DFT results

- RuRh7 in Fm-3m, neutral Ru vacancy, 32-atom cell: TASK electronic DOS in a window of about ±0.4 eV centered on the Fermi energy 1.181 states/eV per atom
- Se3TeTiZr in Pm: r2SCAN+D3(BJ) electronic DOS in a window of about ±0.4 eV centered on the Fermi energy 0.293 states/eV per atom
- Ir2NiSc3Sn3 in P-62m: r2SCAN (remark: doubtful) electronic DOS in a window of about ±0.4 eV centered on the Fermi energy 0.271 states/eV per atom
- AlSZr3 in Cmcm, neutral missing zirconium atom (15-fold site), periodic cell with 30 atoms: HSE06 electronic DOS in a window of about ±0.4 eV centered on the Fermi energy 0.514 states/eV per atom
- PdAu2Zn5 in C2/m, Pt substituting for Pd, 1 in 4: N12 electronic DOS in a window of about ±0.4 eV centered on the Fermi energy 0.233 states/eV per atom
- S6Te2W3Zr in Imm2: HSE06+D3(BJ) electronic DOS in a window of about ±0.4 eV centered on the Fermi energy 0.260 states/eV per atom
- distrontium copper trioxide in Immm, bismuth substitutional on strontium, sublattice concentration 1/10: PBEsol electronic DOS in a window of about ±0.4 eV centered on the Fermi energy 0.175 states/eV per atom
- α-MoB2 in P6/mmm, Lu substituting for Mo, 5.56% Lu: MS0 electronic DOS in a window of about ±0.4 eV centered on the Fermi energy 0.461 states/eV per atom
- Ti4CoPt3Si4 in Pm: r2SCAN electronic DOS in a window of about ±0.4 eV centered on the Fermi energy 0.531 states/eV per atom
- TaMnPt2 in P4/mmm, neutral Pt-on-Ta antisite, 32-atom cell: PBEsol electronic DOS in a window of about ±0.4 eV centered on the Fermi energy 0.532 states/eV per atom, electron spin polarization in an energy window around EF -24.60 %, net μ_spin per cell 19.55 Bohr magnetons, maximum local spin moment 2.947 Bohr magnetons
- TaTiW2 in F-43m, neutral missing tungsten atom (next to 4 Ta and 4 W), periodic cell with 32 atoms: HSE06 electronic DOS in a window of about ±0.4 eV centered on the Fermi energy 0.753 states/eV per atom
- AuC2Cr4Ge in P-6m2: PBEsol electronic DOS in a window of about ±0.4 eV centered on the Fermi energy 0.996 states/eV per atom
- MnPd7 in Fm-3m, silver substitutional on palladium (next to 12 Pd), sublattice concentration 1/28: PBEsol (remark: not the ground state) electronic DOS in a window of about ±0.4 eV centered on the Fermi energy 1.201 states/eV per atom, electron spin polarization in an energy window around EF -0.47 %, net μ_spin per cell 22.94 Bohr magnetons, maximum local spin moment 4.091 Bohr magnetons
- In2Sb2SeTe5 in Cm, neutral Te vacancy (site 3 of 5), 30-atom cell: SOGGA electronic DOS in a window of about ±0.4 eV centered on the Fermi energy 0.206 states/eV per atom
- CN3Zr4 in P4/mmm: r2SCAN electronic DOS in a window of about ±0.4 eV centered on the Fermi energy 0.288 states/eV per atom
- CaGeIr2Ti in I-4m2, neutral titanium-on-calcium antisite defect, periodic cell with 25 atoms: LDA electronic DOS in a window of about ±0.4 eV centered on the Fermi energy 0.707 states/eV per atom